First-principles data

## La$_2$Ir$_4$ZnGe$_3$ [P$\bar{4}$m2], Ga$_{\mathrm{Zn}}$ center, 1 out of 4
N12 results
density of states within about 0.4 eV of the Fermi level: 0.579 states/eV per atom

## rhombohedral perovskite LaCuO$_3$, F$_{\mathrm{O}}$ center, 1 out of 24
LDA results
density of states within about 0.4 eV of the Fermi level: 0.261 states/eV per atom

## Zr$_2$PdNiCu$_2$Ga$_2$ [P$\bar{4}$m2], Zn$_{\mathrm{Ga}}$ center, 1 out of 8
optB88-vdW results
density of states within about 0.4 eV of the Fermi level: 0.460 states/eV per atom

## Ta$_3$InB$_2$ [P6$_3$/mmc], Mo$_{\mathrm{Ta}}$ center (3-fold site), 1 out of 18
HSE06 results
density of states within about 0.4 eV of the Fermi level: 0.234 states/eV per atom

## Cu3Sn2Bi [P63/mmc]
GGA-PBEsol results
density of states within about 0.4 eV of the Fermi level: 0.393 states/eV per atom

## TiPd$_3$ [I4/mmm], neutral V$_{\mathrm{Pd}}$ center (site 1 of 2), supercell size: 32 atoms
HSEsol results
density of states within about 0.4 eV of the Fermi level: 0.373 states/eV per atom

## PuIn3 [Pm-3m], neutral In vacancy, 32-atom cell
GGA-PBEsol results
density of states within about 0.4 eV of the Fermi level: 1.668 states/eV per atom
net spin moment of the cell: 0.000 μB
largest spin moment on one atom: 5.232 μB

## PdPtSb$_2$ [P$\bar{3}$m1], Si$_{\mathrm{Sb}}$ center, 1 out of 18
WC results
density of states within about 0.4 eV of the Fermi level: 0.461 states/eV per atom